Calculated properties

According to r²SCAN, Ba₃CrN₄ (space group Pnma, No. 62) has a number of electrons in occupied 5p states per Ba atom of 5.9, a normalized first moment of the occupied Ba 5p projected density of states about the VBM of -12.24 eV, a number of electrons in occupied 3d states per Cr atom of 4.4, a normalized first moment of the occupied Cr 3d projected density of states about the VBM of -3.02 eV, a number of electrons in occupied 2p states per N atom of 4.3 and a normalized first moment of the occupied N 2p projected density of states about the VBM of -1.80 eV.
According to HSE, Fr2TaI6 (space group I4/mmm) has a calculated min. direct gap of 0.85 eV.
According to r²SCAN, Y₃Zn₄Sn₄ (space group Immm, No. 71) has a number of electrons in occupied 4d states per Y atom of 2.3, a normalized first moment of the occupied Y 4d projected density of states about E_F of -2.21 eV, a number of electrons in occupied 3d states per Zn atom of 9.9, a normalized first moment of the occupied Zn 3d projected density of states about E_F of -8.12 eV, a number of electrons in occupied 5s states per Sn atom of 1.4 and a normalized first moment of the occupied Sn 5s projected density of states about E_F of -8.48 eV.
At the HSE level, C₂₀H₂₀Br₄O₈ (space group P1̄, No. 2) shows a calculated bandgap of 2.25 eV.